Simulation summary

## underdense amorphous InGaZnO4 of density 4.75 g/cm³, O atom (bonded to 2 Ga and 1 Zn; 3.89 Å from the defect) at interstitial H (charge +1; as a hydroxyl; nearest metals Ga at 2.4 Å, Ga at 2.6 Å, Zn at 2.7 Å, Zn at 2.9 Å and In at 3.2 Å)
DFT (r2SCAN) results
remark: not checked against measurements; a learned potential made the glass; without the cell's charged background, about 0.2 eV higher per unit of positive charge; with the core hole its sign may differ
initial-state O 1s binding-energy shift (relative to its element's mean in the defect-free film): 0.88 eV
initial-state O 1s binding-energy shift (relative to the same atom without the defect): 0.23 eV

## amorphous In-Ga-Zn oxide (In:Ga:Zn = 1:1:4), O atom (bonded to 1 In and 3 Zn; 2.84 Å from the defect) at interstitial H (charge +1; as a hydroxyl; nearest metals Zn at 2.5 Å, Zn at 2.5 Å, In at 2.6 Å, Zn at 2.7 Å and In at 2.7 Å)
DFT (r2SCAN) results
remark: not checked against measurements; a learned potential made the glass; includes a lasting rearrangement of the glass; without the cell's charged background, about 0.2 eV higher per unit of positive charge; with the core hole its sign may differ
initial-state O 1s binding-energy shift (relative to its element's mean in the defect-free film): 0.31 eV
initial-state O 1s binding-energy shift (relative to the same atom without the defect): 0.34 eV

## amorphous In-Ga-Zn-O (In:Ga:Zn = 1:1:2), O atom (neighbours Ga at 1.84 Å (which has 4 O), Zn at 1.94 Å (4 O), Zn at 1.94 Å (4 O); 2.58 Å from the defect) at an O vacancy holding one H (charge -1; as H on metal; the missing O was bonded to 1 In and 2 Zn; nearest metals Zn at 1.9 Å, Zn at 2.3 Å, Zn at 2.9 Å, In at 2.9 Å and Zn at 3.3 Å)
DFT (r2SCAN) results
remark: not checked against measurements; a learned potential made the glass; it may ionize in a larger cell; metals trap two of the electrons, and in HSE06 such forms are almost never as stable as charge +1; includes a lasting rearrangement of the glass; without the cell's charged background, about 0.2 eV higher per unit of positive charge; with the core hole its sign may differ
initial-state O 1s binding-energy shift (relative to its element's mean in the defect-free film): 0.48 eV
initial-state O 1s binding-energy shift (relative to the same atom without the defect): 0.55 eV

## amorphous In-Ga oxide (In:Ga = 1:1), O atom (bonded to 2 In and 1 Ga; 3.15 Å from the defect) at an O vacancy holding two H (charge +2; as one H on metal and a hydroxyl; the missing O was bonded to 1 In and 2 Ga; nearest metals Ga at 1.6 Å, In at 2.1 Å, Ga at 2.7 Å, Ga at 3.0 Å and In at 3.2 Å)
DFT (r2SCAN) results
remark: not checked against measurements; a learned potential made the glass; without the cell's charged background, about 0.2 eV higher per unit of positive charge; with the core hole its sign may differ
initial-state O 1s binding-energy shift (relative to its element's mean in the defect-free film): -0.34 eV
initial-state O 1s binding-energy shift (relative to the same atom without the defect): 0.07 eV

## amorphous In-Ga-Zn-O (In:Ga:Zn = 2:1:3), O atom (bonded to 1 In and 3 Zn; 2.92 Å from the defect) at an O vacancy holding one H (charge +1; as H on metal; the missing O was bonded to 1 In, 1 Ga and 2 Zn; nearest metals Ga at 1.8 Å, Zn at 2.0 Å, Zn at 2.4 Å, In at 2.6 Å and Zn at 3.5 Å)
DFT (r2SCAN) results
remark: not checked against measurements; a learned potential made the glass; without the cell's charged background, about 0.2 eV higher per unit of positive charge; with the core hole its sign may differ
initial-state O 1s binding-energy shift (relative to its element's mean in the defect-free film): 0.21 eV
initial-state O 1s binding-energy shift (relative to the same atom without the defect): 0.23 eV

## amorphous In-Ga-Zn-O (In:Ga:Zn = 1:3:2), O vacancy holding two H (charge +2)
DFT (r2SCAN) results
remark: not checked against measurements; a learned potential made the glass; without the cell's charged background, about 0.2 eV higher per unit of positive charge; with the core hole its sign may differ; some sites include a lasting rearrangement of the glass
initial-state O 1s binding-energy shift (averaged over the O other than a hydroxyl's within 4 Å of the defect, relative to the same atoms without it, mean over 6 sites): 0.23 eV
initial-state O 1s binding-energy shift (averaged over the O other than a hydroxyl's within 4 Å of the defect, relative to the same atoms without it, lowest of 6 sites): 0.11 eV
initial-state O 1s binding-energy shift (averaged over the O other than a hydroxyl's within 4 Å of the defect, relative to the same atoms without it, highest of 6 sites): 0.34 eV

## amorphous In-Ga-Zn-O (In:Ga:Zn = 3:1:1), O atom (neighbours Ga at 1.86 Å (which has 4 O), In at 2.14 Å (6 O), In at 2.19 Å (6 O), In at 2.39 Å (4 O); 3.27 Å from the defect) at an O vacancy holding one H (charge -1; as H on metal; the missing O was bonded to 2 In and 2 Zn; nearest metals Zn at 2.0 Å, In at 2.3 Å, In at 2.4 Å, Ga at 2.5 Å and Zn at 2.6 Å)
DFT (r2SCAN) results
remark: not checked against measurements; a learned potential made the glass; it may ionize in a larger cell; metals trap two of the electrons, and in HSE06 such forms are almost never as stable as charge +1; without the cell's charged background, about 0.2 eV higher per unit of positive charge; with the core hole its sign may differ
initial-state O 1s binding-energy shift (relative to its element's mean in the defect-free film): 0.34 eV
initial-state O 1s binding-energy shift (relative to the same atom without the defect): -0.34 eV

## indium zinc oxide (amorphous, 1 In per 1 Zn), O atom (bonded to 2 In and 2 Zn; 3.82 Å from the defect) at an O vacancy holding one H (charge +1; as H on metal; the missing O was bonded to 1 In and 3 Zn; nearest metals Zn at 1.7 Å, In at 2.2 Å, Zn at 2.4 Å, Zn at 2.5 Å and In at 3.3 Å)
DFT (r2SCAN) results
remark: not checked against measurements; a learned potential made the glass; without the cell's charged background, about 0.2 eV higher per unit of positive charge; with the core hole its sign may differ
initial-state O 1s binding-energy shift (relative to its element's mean in the defect-free film): 0.08 eV
initial-state O 1s binding-energy shift (relative to the same atom without the defect): -0.01 eV

## indium zinc oxide (amorphous, 1 In per 2 Zn), O atom (bonded to 4 Zn; 3.83 Å from the defect) at interstitial H (charge -1; as a hydroxyl; nearest metals Zn at 2.4 Å, In at 2.4 Å, In at 2.8 Å, Zn at 3.0 Å and In at 3.0 Å)
DFT (r2SCAN) results
remark: not checked against measurements; a learned potential made the glass; it may ionize in a larger cell; metals trap two of the electrons, and in HSE06 such forms are almost never as stable as charge +1; without the cell's charged background, about 0.2 eV higher per unit of positive charge; with the core hole its sign may differ
initial-state O 1s binding-energy shift (relative to its element's mean in the defect-free film): -0.54 eV
initial-state O 1s binding-energy shift (relative to the same atom without the defect): 0.03 eV

## amorphous In-Ga-Zn-O (In:Ga:Zn = 5:1:3), O atom (bonded to 2 In and 2 Zn; 3.61 Å from the defect) at interstitial H (charge +1; as a hydroxyl; nearest metals Zn at 2.6 Å, In at 2.8 Å, Zn at 2.8 Å, In at 2.9 Å and Ga at 3.0 Å)
DFT (r2SCAN) results
remark: not checked against measurements; a learned potential made the glass; includes a lasting rearrangement of the glass; without the cell's charged background, about 0.2 eV higher per unit of positive charge; with the core hole its sign may differ
initial-state O 1s binding-energy shift (relative to its element's mean in the defect-free film): 0.45 eV
initial-state O 1s binding-energy shift (relative to the same atom without the defect): 0.10 eV

## indium gallium oxide (amorphous, 3 In per 1 Ga), O atom (bonded to 3 In and 1 Ga; 3.70 Å from the defect) at an O vacancy (charge 0; the missing O was bonded to 4 In; nearest metals In at 1.8 Å, In at 2.2 Å, In at 2.3 Å, In at 2.4 Å and Ga at 3.6 Å)
DFT (r2SCAN) results
remark: not checked against measurements; a learned potential made the glass; with the core hole its sign may differ
initial-state O 1s binding-energy shift (relative to its element's mean in the defect-free film): 0.21 eV
initial-state O 1s binding-energy shift (relative to the same atom without the defect): -0.08 eV

## amorphous In-Ga-Zn-O (In:Ga:Zn = 4:2:3), O atom (bonded to 1 In, 1 Ga and 2 Zn; 3.29 Å from the defect) at an O vacancy (charge 0; the missing O was bonded to 3 In and 1 Zn; nearest metals Zn at 1.8 Å, In at 2.1 Å, In at 2.6 Å, In at 2.7 Å and Ga at 3.1 Å)
DFT (r2SCAN) results
remark: not checked against measurements; a learned potential made the glass; with the core hole its sign may differ
initial-state O 1s binding-energy shift (relative to its element's mean in the defect-free film): 0.08 eV
initial-state O 1s binding-energy shift (relative to the same atom without the defect): 0.01 eV